Calculated properties

1. monoclinic Rh2Cu5 [C2/c], (100) face, 11.4 Å film: DFT-LDA work function 4.62 eV
2. AgBrCl [Cm], sheet, 3 layers: HSE06+D3(BJ) calculated band gap 0.00 eV
3. LuHCl, neutral Cl vacancy in a sheet, 24-atom cell: r2SCAN+SOC calculated gap between filled and empty levels 0.000 eV
4. monoclinic V2Pd5 [C2/c], (001) face, 7.0 Å film: GGA-PBEsol work function 4.53 eV
5. tetragonal V4Ru4Ni5 [I4/m]: HSE06 hybrid DFT density of states within about 0.4 eV of the Fermi level 0.584 states/eV per atom
6. monoclinic NaAsS2 [C2/c], (100) face, 13.2 Å film: PBEsol+D3(BJ) electron affinity 3.61 eV
7. Hf3N4 [C2/m], (001) surface, 16.2 Å film: r2SCAN+rVV10 surface energy 1.70 J/m2
8. Pt2Ni3B2 [C2/m], (110) surface, 8.4 Å film: r2SCAN meta-GGA surface energy 2.53 J/m2
9. monoclinic Rb2ZnAsH [P21/m], Ga_Zn, 1 in 6: MACE-MPA-0 (machine-learned potential) substitution energy 0.25 eV
10. Zr2Sn [P63/mmc]: GGA-PBEsol shear modulus (Hill average) 58.47 GPa, Young's modulus (Hill average) 150.3 GPa, elastic constant C11 206.5 GPa, elastic constant C12 96.69 GPa, elastic constant C13 51.41 GPa, elastic constant C33 239.1 GPa
11. monoclinic AcLaTl2Te4 [P2/m]: r2SCAN meta-GGA hole mass (harmonic mean over directions) 0.293 m_e, shear modulus (Hill average) 16.44 GPa, Young's modulus (Hill average) 41.54 GPa, Poisson's ratio (Hill average) 0.263, longitudinal speed of sound in a polycrystal 2.755 km/s, transverse speed of sound in a polycrystal 1.562 km/s
12. orthorhombic Nb13Rh3 [Amm2]: r2SCAN meta-GGA density of states within about 0.4 eV of the Fermi level 0.799 states/eV per atom
13. La2C2O [C2/c]: HSE12s density of states within about 0.2 eV of the Fermi level 0.278 states/eV per atom
14. orthorhombic LaZrCu [Cmcm], (001) face, 4.9 Å film: r2SCAN meta-GGA mean distance to the nearest neighbour 2.841 Å, distance between the film's outermost nuclei 2.859 Å, shortest distance between two atoms 2.827 Å
15. tetragonal La2Cu4Ge3As [P4mm], Zn_Ge (site 1 of 3), 1 in 9: GGA-PBEsol density of states within about 0.4 eV of the Fermi level 0.297 states/eV per atom
16. rhombohedral Ge2Te3 [R-3m], two-dimensional (2D) nanosheet, 2 layers: r2SCAN+rVV10 work function 5.00 eV
17. IrNiO4 [P2/c], (001) surface, 10.0 Å film: r2SCAN meta-GGA mean distance to the nearest neighbour 1.879 Å, distance between the film's outermost nuclei 9.118 Å, shortest distance between two atoms 1.808 Å
18. orthorhombic UTcC2 [Pnma], N_C (next to 2 Tc and 4 U), 12.5% N: r2SCAN meta-GGA lattice constant a 5.599 Å, lattice constant b 3.137 Å, lattice constant c 11.02 Å, mean distance from the doped site to its 6 nearest neighbours 2.322 Å, change in volume per atom -0.318 %
19. NaHF2 [Pnnm]: HSE06 hybrid DFT formation energy -2.34 eV/atom; vs experiment: NaHF2 (R-3m): formation enthalpy = -920.27 kJ/mol (298 K)
20. rhombohedral CaIn2PbBr6 [R3], neutral Br_In (site 2 of 2), 30-atom cell: HSE06 hybrid DFT calculated gap between filled and empty levels 1.828 eV
21. tetragonal SrZn4Si3 [P4/mmm], Zr_Sr, 1 in 4: HISS density of states within about 0.4 eV of the Fermi level 0.188 states/eV per atom
22. tetragonal TiVC [I-42d], (110) face, 9.7 Å film: r2SCAN meta-GGA (remark: doubtful: the cells may be in different spin or electronic states, so their differences needn't come from the stated change) density of states within about 0.2 eV of the Fermi level 0.829 states/eV per atom
23. tetragonal Mg3PtAu2 [P4/mmm], (110) face, 6.7 Å film: HSE06 hybrid DFT work function 4.07 eV
24. rhombohedral In3AlP4 [R-3m], (11-20) face, 9.5 Å film: r2SCAN meta-GGA surface energy 0.61 J/m2
25. tetragonal Rb2NbSeCl5 [I4mm]: HSE06 hybrid DFT calculated widest gap near the Fermi level 2.572 eV, calculated gap between filled and empty levels 2.572 eV
26. tetragonal Nb2Mo3 [P4/mmm], (110) face, 4.5 Å film: PET-OMAD-S (machine-learned potential) surface energy 2.66 J/m2
27. monoclinic Pb5SSe3Te [Cm]: GW (G0W0@PBEsol) calculated widest gap near the Fermi level 0.631 eV, calculated gap between filled and empty levels 0.631 eV
28. monoclinic Cd4Se2STe [Cm]: LAK calculated band gap 1.02 eV
29. La4N2Se3 [C2/c], Sb substituting for Se (14-fold site), 1 in 12: AM05 (remark: doubtful: it includes the strain energy of another functional's geometry) substitution energy 3.42 eV
30. orthorhombic Ca5MgGa2 [Fmmm], neutral Ga_Ca (14-fold site), 32-atom cell: HSE06 hybrid DFT density of states within about 0.4 eV of the Fermi level 0.617 states/eV per atom
31. orthorhombic ScTi2N2 [Immm], (010) face, 10.3 Å film: GGA-PBEsol density of states within about 0.2 eV of the Fermi level 0.640 states/eV per atom
32. trigonal Pd13Al9 [P-3m1], Au_Pd (site 1 of 4), 1 in 26: r2SCAN meta-GGA substitution energy 0.38 eV